compound	symmetry	case	theory	remark	energy relative to its best terrace site [eV]
TiN	Fm-3m	atomic Cu_ads on the (100) face, (501) vicinal slab (unreconstructed, steps ∥ [010], terrace width 10.5 Å), mid-terrace Cu, one Cu per 8.4 Å step length, bonds: 1×N (terrace), 2×Ti (terrace)	RPBE on rescaled PBEsol geometries	not checked against measurements	0.09
RuAl	Pm-3m	atomic Cl_ads on the (110) face, unreconstructed stepped (5 4 -1) slab, [1-11]-oriented steps, terraces 10.9 Å wide, one Cl adatom every 10.3 Å along the step, bound to 1 step-base, 1 terrace and 1 step-edge Ru atoms	r2SCAN+rVV10 on rescaled PBEsol geometries	not checked against measurements; run without spin, though a magnetic state may lie lower	-0.05
Ir	Fm-3m	atomic H_ads on the (111) face, non-reconstructed (332) vicinal, 12.5 Å terraces separated by close-packed type-B steps with triangular microfacets, H at the step in 1-fold coordination with edge Ir, H–H spacing 8.1 Å along the step	RPBE on rescaled PBEsol geometries	not checked against measurements; a single point with large forces left, so relaxing it would change the energy	-0.04
Ru	P6_3/mmc	atomic Si_ads on the (0001) face, unreconstructed, B-type step (close-packed, triangular microfacet) of vicinal (01-19), terraces averaging 10.5 Å, steps alternating A and B, Si at the step every 8.1 Å along it, bound to 1 Ru at the foot of the step, 2 Ru in the terrace and 2 Ru at the edge	RPBE on rescaled PBEsol geometries	not checked against measurements	-0.68
W	Im-3m	atomic F_ads on the (110) face, F adsorbed in the middle of the terrace on unreconstructed vicinal (5 4 -1), binding to 2 terrace W, 11.6 Å wide terraces, one F every 8.2 Å along the [1-11] step direction	DFT (PBEsol)	not checked against measurements	0.01